Computed values

crystal  case  method  mean Rh-H bond length between added atoms and substrate [Å]
MnP-type RhSi(010) with one adsorbed H atom per cell  142 Å² surface cell  r2SCAN meta-GGA  1.78